DFT results

Within MACE-MPA-0 (machine-learned potential), Ga substituting for Sn (next to 4 S and 2 Te) in Sn3PtS6Te2 (Cm) (1 in 12) is found to have an energy of substitution of -0.05 eV.